Computed values

According to DD-RSH-CAM with spin-orbit coupling, tetragonal chalcocite (Cu2S) has an offset of the lowest direct gap above the band gap calculated with DD-RSH-CAM of 0.02 eV.
At the DD-RSH-CAM with spin-orbit coupling level, Ga2AgAsSe2 [I-4m2] shows an offset of the lowest direct gap above the band gap calculated with DD-RSH-CAM of 0.00 eV.
At the DD-RSH-CAM with spin-orbit coupling level, Sb4S5 [P21] shows an offset of the lowest direct gap above the band gap calculated with DD-RSH-CAM of 0.12 eV.
According to DD-RSH-CAM with spin-orbit coupling, VMg2BiO6 [Pnma] has an offset of the lowest direct gap above the band gap calculated with DD-RSH-CAM of 0.00 eV.
At the DD-RSH-CAM with spin-orbit coupling level, Li2PbMgO4 [I-4m2] shows an offset of the lowest direct gap above the band gap calculated with DD-RSH-CAM of 0.81 eV.
According to DD-RSH-CAM with spin-orbit coupling, ZnSnF6 [R-3] has an offset of the lowest direct gap above the band gap calculated with DD-RSH-CAM of 0.00 eV.
According to DD-RSH-CAM, MgSi2O5 [Pbam] has an offset of the lowest direct gap above the band gap calculated with DD-RSH-CAM of 0.00 eV.
At the DD-RSH-CAM with spin-orbit coupling level, Be2ZnS3 [Fdd2] shows an offset of the lowest direct gap above the band gap calculated with DD-RSH-CAM of 0.00 eV.